| Formula | Symmetry | Case | Method | E_vac − E_F [eV] |
|---|---|---|---|---|
| β-ZrSi | Cmcm | (010) surface | r²SCAN | 3.14 |
| Hf3ScO(211) slab | No. 221 | - | r²SCAN | 3.65 |
| CrTe5(100) slab | No. 10 | - | r²SCAN | 5.25 |
| Zr6N(0001) slab | No. 162 | - | r2SCAN+rVV10 | 4.37 |
| Mn3Ga4 | C2/m | (11-3) surface | r²SCAN | 4.47 |
| ZnSr2Si3(110) slab | No. 69 | - | r²SCAN | 3.40 |
| MgPdIn3 | P21/c | (001) surface | r2SCAN+rVV10 | 4.08 |
| Zn5Pd5Y2(111) slab | No. 47 | - | r²SCAN | 4.11 |
| Tm4N3S(01-15) slab | No. 166 | - | r²SCAN | 3.04 |
| FePt2 | I4/mmm | (102) surface | r²SCAN | 4.88 |
| GaMn3Cr2(01-12) slab | No. 164 | - | r²SCAN | 4.48 |
| TiZr4SiSb2(100) slab | No. 140 | - | GGA-PBEsol | 3.99 |
| Nb2PdTe6 | P-31m | (0001) surface | r2SCAN+rVV10 | 4.69 |
| Pd8Se | I4/mmm | (211) surface | r²SCAN | 4.91 |
| Mo2BC(010) slab | No. 63 | - | GGA-PBEsol | 4.29 |
| Sn2AuNi(10-11) slab | No. 164 | spin-unpolarized | DFT-LDA | 4.63 |